Simulation summary

Q: What does LAK on r2SCAN geometries give for InAs (F-43m) with Zn on 3.7% of the In sites (6.6×10²⁰ cm⁻³) (periodic array of neutral dopants, at the undoped r2SCAN+rVV10 lattice, no spin-orbit coupling) (remark: not checked against measurements)?
A: The depth of the Fermi level below the VBM (pristine host, same hole density, compensating jellium) is 0.195 eV.